Calculated properties

| compound | space group | theory | remark | net spin moment [Bohr magnetons per atom] |
|---|---|---|---|---|
| Be1 Co1 Si1 Tb1 | Cmcm, No. 63 | GGA-PBE | 4f moments left out | 0.00 |